Calculations on Bi2Sb2Se3Te3 (space group Cm) with HSE06@PBE yield a computed smallest direct gap of 0.450 eV.

Calculations on TiWO4 (space group Imm2) with GGA-PBEsol yield a volume of 16 Å³/atom.

With revTPSS, we obtain for MgO an energy of formation of -2.8 eV/atom. Experiment gives MgO (Fm-3m) a formation enthalpy of -601.7 kJ/mol, or -3.1181 eV/atom (periclase, 298 K, coarse crystals).

With PBE+D3(BJ), we obtain for the neutral selenium self-interstitial in ordered WS1.2Se0.8 (space group Cm) (supercell size: 30 atoms) a largest shift of a host atom of 0.456 Å.

With PBE+D3(BJ), we obtain for I substituting for S (next to 3 Ta) in TaMoS2Se2 (space group P3m1) (1 in 8) a lattice constant a of 3.309 Å, a lattice constant c of 12.62 Å, a mean distance from the doped site to its 3 nearest neighbours of 2.815 Å and a change in volume per atom of 3.327 %.

With r²SCAN, we obtain for an arsenic substitutional in Ge (space group Ia-3) (1/32 substitution) a lattice constant a of 6.978 Å, a mean distance from the doped site to its 4 nearest neighbours of 2.533 Å and a change in volume per atom of 0.563 %.

With LDA, we obtain for the (010) surface plane of nisbite (NiSb2) (9.6-Å-thick slab) a surface energy of 1.0 J/m2.

With MACE-MPA-0 (machine-learned potential), we obtain for MoHfCN (space group P3m1) a volume of 11 Å³/atom.

Calculations on the (11-20) ordered HgSe0.4Te0.6 surface (space group R3m) (4.6-Å-thick slab) with GGA-PBE yield an ionization energy of 5.2 eV.

With GFN1-xTB (tight binding), we obtain for ordered Sn0.25Si0.25Ge0.5 (space group Cm) a shear modulus (Hill average) of 20.79 GPa, a Young's modulus (Hill average) of 56.52 GPa, an energy of mixing from SnSi3 and SnGe3 in the Fmm2 structure of -76.72 meV/atom, a Poisson's ratio (Hill average) of 0.359, a Vickers hardness (empirical estimate) of 3.139 GPa and a longitudinal speed of sound in a polycrystal of 4.559 km/s.

With HSE03, we obtain for Al3Ga3P4As2 (space group Pmm2) a computed widest gap near the Fermi level of 1.860 eV and a computed gap between filled and empty levels of 1.860 eV.

With GGA-PBEsol, we obtain for ordered Hf0.5Zr0.5O2 (space group Pc) a lattice constant a of 5.056 Å, a lattice constant b of 5.034 Å, a lattice constant c of 5.240 Å, a density of 8.310 g/cm³, a mean distance to the nearest neighbour of 2.063 Å and a β of the conventional cell of 90.16 °.

With rev-vdW-DF2, we obtain for a nanosheet of Ge2Al2S5 (space group P-3m1) (N = 2 layers) a cleavage energy of 0.3 J/m2.

Calculations on TaNbCN (space group P3m1) with MACE-MPA-0 (machine-learned potential) (remark: without LO-TO splitting) yield a top optical phonon of 481 cm-1.

Calculations on Ni substituting for Co (site 1 of 2) in LiCo2 (space group P63/mmc) (12.5% Ni) with GGA-PBE yield a density of states within about 0.4 eV of the Fermi level of 1.019 states/eV per atom, a spin polarisation near the Fermi level of -62.10 %, a net spin moment of the cell of 11.15 μB and a largest spin moment on one atom of 1.691 μB.

With PBE0+D3(BJ), we obtain for the (010) ordered Ge0.5Si0.5O2 surface (space group P21/c) (8.7-Å-thick slab) a computed band gap of 5.4 eV.